Simulation summary

HSE06 hybrid DFT predicts that HfSe (P6₃/mmc) (remark: doubtful: it includes the strain energy of another functional's geometry) has a formation energy from the elements of -1.21 eV atom⁻¹. GGA-PBEsol gives Mg₂Y₂AgAu₃ (I4mm) a formation energy from the elements of -0.62 eV atom⁻¹. DFT-LDA gives Ta₃Cu₂Al₃ (P3m1) (remark: doubtful: it includes the strain energy of another functional's geometry) a formation energy from the elements of -0.01 eV atom⁻¹. GGA-PBEsol predicts that YCo₂BSi (I4mm) has a formation energy from the elements of -0.71 eV atom⁻¹. MACE-MPA-0 (machine-learned potential) gives MgPd4Zn2Ga (P4/mmm) a formation energy from the elements of -0.64 eV atom⁻¹. DFT-LDA gives Pd₅InGe (P4/mmm) (remark: doubtful: it includes the strain energy of another functional's geometry) a formation energy from the elements of -0.46 eV atom⁻¹. r2SCAN+SOC gives LuSc2S4 (C2/m) (remark: doubtful: it includes the strain energy of another functional's geometry) a formation energy from the elements of -2.28 eV atom⁻¹. optB88-vdW gives Zr₂Ti₃Ir (R3̄m) (remark: doubtful: it includes the strain energy of another functional's geometry) a formation energy from the elements of -0.48 eV atom⁻¹.